Simulation summary

Ru3PaBa4O12 (space group Cm) by r2SCAN → electron effective mass 7.90 m₀
AlGaCdTe4 (space group I-4) by r2SCAN+rVV10 → electron effective mass 0.34 m₀
Al2CuAsSe2 (space group I-4m2) by r2SCAN → electron effective mass 0.24 m₀
C17H13AgClN3O4S (space group P-1) by r2SCAN+rVV10 → electron effective mass 1.40 m₀
C7H7N2NdO8 (space group P-1) by r2SCAN+rVV10 → electron effective mass 6.10 m₀
Na6Br5Cl (space group C2/m) by r2SCAN+rVV10 → electron effective mass 0.34 m₀
SnNiAg2F8 (space group P2/m) by r2SCAN+U → electron effective mass 0.56 m₀
CrAg2O5 (space group C2/c) by r2SCAN → electron effective mass 4.10 m₀
SrNiTi(PO4)3 (space group R3) by r2SCAN+U → electron effective mass 3.60 m₀
Cs3In2Br9 (space group P63/mmc) by r2SCAN+rVV10 → electron effective mass 0.75 m₀
K3AsSe3 (space group P2_13) by r2SCAN+rVV10 → electron effective mass 8.50 m₀
TiHfBa2S6 (space group R-3m) by r2SCAN → electron effective mass 0.31 m₀